Task: estimate the HSE result for Ba on Hf's site next to interstitial Cu in monoclinic HfO2 (P21/c) (charge 0, spin 1/2, about C1 symmetry, nucleus: Ba with 7 O at 2.35 to 2.62 Å, part of the defect, 3.13 Å from the atom with the most spin) (remark: the sign means little, as η is near 1).
Answer: ¹³⁷Ba quadrupole coupling constant C_Q -84.0 MHz and η_Q 0.90

Q: What does HSE give for a silicon-on-zirconium substitution next to the oxygen self-interstitial in monoclinic zirconium oxide (charge -1, spin 1/2, about C1 symmetry, nucleus: O with 3 Zr at 2.09 to 2.15 Å, 2.66 Å from the atom with the most spin) (remark: this charge is never the stable one)?
A: The ¹⁷O principal hyperfine coupling constant (smallest in magnitude) is -4.05 MHz, the principal component of A(¹⁷O) with the second-largest magnitude is -4.10 MHz, the ¹⁷O A-tensor eigenvalue of largest magnitude is -11.1 MHz and the core-polarization contribution to the ¹⁷O isotropic hyperfine coupling constant is 1.71 MHz.

Task: estimate the PBEsol + non-self-consistent spin-orbit coupling on rescaled r²SCAN geometries result for a suspended (101)-oriented film, 1.76 nm in thickness, of Ta2Si (ditantalum silicide) (I4/mcm, no. 140) (27 atomic planes, both surfaces ending in Ta 0.34 Å above the adjacent Si plane as cut).
Answer: density of states at the Fermi level 0.559 states/(eV atom)

Task: estimate the rev-vdW-DF2 result for the reaction Rh(EtCp)(cod)* → Rh(cyclo[CCH2CH2CHCHCH2CH2CH])(EtCp)* + H* on Rh(211) precovered with 1.1 (EtCp) per nm² (1.78 nm² cell, cod: 1,5-cyclooctadiene) (remark: this method missed its lab check on clean surfaces' barriers; an adsorbate's ring lies on the surface, and has nearly left its metal; DFT didn't follow the whole path).
Answer: activation energy from the adsorbed reactant 0.37 eV

Task: estimate the r²SCAN result for tantalum at the coincidence-lattice interface of iridium (111) with the aluminum-terminated (0001) face of α-phase Al2O3 (substitutional at the most loosely packed Ir site, 0.77 nm² per solute, 3:1 supercell matching, rotation 30°, in-plane strain in Al2O3 of -1.1% and -1.1%) (remark: not checked against measurements; an idealized interface, with no sites tried inside the Al2O3; the cell's two interfaces act on each other across the thin layer).
Answer: segregation energy from substitutional solution in bulk iridium (negative when the solute is bound) 0.18 eV

Task: estimate the PBE0-D3(BJ)/SMD//B3LYP-D4 result for the wet-etch step in which H3PO4 in water breaks the Si-O bond of the SiO2 cluster model Si(OH)2F-OSi(OH)3 (1 explicit waters beyond the reactants, c(etchant) = 1 mol/L, associative) (remark: this method missed its lab check).
Answer: activation free energy at 25 °C (largest rise from the reactants or any earlier minimum) 58.5 kJ mol⁻¹ and log10 of the per-bond transition state theory rate in s⁻¹ at 25 °C in 1 M etchant 2.5

Task: estimate the harmonic transition-state theory on optB88-vdW//rev-vdW-DF2 result for the reaction Ir(EtCp)* + O* → Ir(cyclo[C(CH2CH2)CHCHCHCH])* + OH* on Ir(100) (remark: the same calculation in rev-vdW-DF2 missed its lab check on barriers).
Answer: log10 of the forward rate constant in s⁻¹ at 200 °C, per site at unit coverages 0.3, log10 of the forward rate constant in s⁻¹ at 300 °C, per site at unit coverages 2.3 and log10 of the forward rate constant in s⁻¹ at 400 °C, per site at unit coverages 3.7

Q: What does harmonic transition-state theory on RPBE//rev-vdW-DF2 give for CCCC(CF2)O(ads) → CCCC(CF)O(ads) + F(ads) on Al/Cu-terminated η2-CuAl(001) in the b < c < a axis setting (remark: the saddle has no imaginary mode on a rigid slab; the saddle is mainly another motion than the bond's breaking)?
A: The log10 of the forward rate constant in s⁻¹ at 200 °C is 9.0, the log10 of the forward rate constant in s⁻¹ at 300 °C is 9.6 and the log10 of the forward rate constant in s⁻¹ at 400 °C is 10.0.

Q: What does r²SCAN give for ZrSi2 (zirconium disilicide) (Cmcm, no. 63) (C49 (axes c < a < b), relaxed uniaxial tension in the [010] direction)?
A: The strain perpendicular to both the pulling direction and [100] at 15% axial extension is -2.5 %, the strain perpendicular to both the pulling direction and [100] at 17.5% axial extension is -3.1 %, the strain perpendicular to both the pulling direction and [100] at 20% axial extension is -3.8 % and the strain perpendicular to both the pulling direction and [100] at 22.5% axial extension is -4.5 %.

Q: What does r²SCAN+rVV10 on rescaled r²SCAN geometries give for one P atom captured by the C monovacancy in TaC (tantalum monocarbide) (Fm-3m, no. 225) (P coordinated by 6 Ta, vacancy formation energy included, P from PH3 releasing H2, removed C referenced to elemental C) (remark: not checked against measurements)?
A: The energy of solution ΔE_sol (ZPE not included) is 2.03 eV and the solution energy including r2SCAN zero-point energy is 1.87 eV.

Task: estimate the r²SCAN on r²SCAN+rVV10 geometries result for the reaction Sr-O + H2 → Sr-H + H-O of one molecule with one Sr-O bond in amorphous SrTiO3 (at one 2.47 Å bond picked for a low product, with the attacked Sr bonded to 8 O, and the leaving O to 1 Ti and 2 Sr at angles of 102° and 117° to the bond) (remark: barely checked against measurements; a learned potential made the glass; other bonds change too; probably about 0.2 eV too low, to judge by coupled cluster on molecules; the search is unsure in glasses with a metal; reducing the cations instead may be far more favourable; the attacked bond doesn't fully break; a higher saddle may lie on the way).
Answer: energy of the transition state with respect to the separated reactants (free molecule and glass) 0.91 eV and energy barrier relative to the most stable pre-reaction complex at the bond 0.49 eV

Task: estimate the dielectric-dependent r²SCAN hybrid on r²SCAN geometries result for S on Sb's site at the Sb core of the 90° Shockley partial in GaSb (F-43m) (Burgers vector 1/6⟨112⟩, line along ⟨110⟩, glide plane (111), core structure: glide set, with the double-period reconstruction, one defect per 17.3 Å of line) (remark: the same calculation in r2SCAN missed its lab check in Si; includes the potential of a charged line, which depends on the cell; an electronic state is unsure).
Answer: dislocation binding energy with the Fermi level at the middle of the band gap, positive if attractive, defect charge +1 in the bulk and -1 at the dislocation core 1.11 eV